With r2SCAN, we obtain for TiHg [P4/mmm] an elongation of the equilibrium shape of 1.14, a flatness of the equilibrium shape of 1, a mean surface energy of the equilibrium shape of 1.40 J/m², a formation energy of a 5 nm particle of 0.079 eV per atom and a sphericity of the equilibrium shape of 0.95.

Calculations on YBiTe₃ [R3m] with HSE06+D3 yield a volume of 32.0 Å³/atom.

With r2SCAN, we obtain for a (001) slab of Ta₅Co [Cmmm] a surface energy of 2.69 J/m2.

With HSE06, we obtain for KNdW₂O₈ [C2/m] (remark: 4f levels left out) a theoretical band gap of 5.17 eV.

Calculations on interstitial Se in SnSe5 [C2/m] with r2SCAN+rVV10, against HSE06's band edges yield a defect's donor level, below the conduction-band bottom of 0.12 eV and a defect's deepest level, from the nearer band edge of 0.12 eV.

Calculations on RbPrZnSe3 [Cmcm] with r2SCAN yield a density of 4.74 g/cm³ and an energy above competing phases of 13 meV/atom.

Calculations on NbRh7 [Fm-3m] with r2SCAN yield a formation energy of -0.26 eV/atom.

With r2SCAN, we obtain for Bi5Al2O12 [C2/m] a shear modulus of 50 GPa and a Young's modulus of 132 GPa.